Compound & Case & Functional & Remark & XPS chemical shift of In 3d5/2 from the substrate component [eV] \\
\hline
fluorinated bixbyite In$_2$O$_3$(111) surface (3.4 bridging F/nm²) & surface In atom (bonded to 4 O, and to 2 F of the adsorbate; 1.1 Å below the adsorbate-free surface's top heavy atom; one of 2 alike) beside reacted MoF6 (split into F5MoO (with O from the slab, on In) and F (on In)), adsorbed at an areal density of 0.56/nm² & HSE06 ΔSCF on r2SCAN+rVV10 geometries & its lab check passed, but had no case like this; other products may be lower & 0.44 \\